First-principles data

Formula	System	Functional	Remark	Isotropic hyperfine constant a(²⁵Mg) [MHz]	Anisotropic ²⁵Mg hyperfine coupling constant b (A∥ = a + 2b) [MHz]
magnesium oxide (MgO)	Cu_Mg defect, charge 0, spin 1/2, about D4h symmetry, nucleus: Mg with 6 O at 2.06 to 2.11 Å, 4.22 Å from the atom with the most spin, mean of 4 alike	DD-PBE0 on HSE06 geometries	the isotropic part lacks core polarization	-0.38	-0.11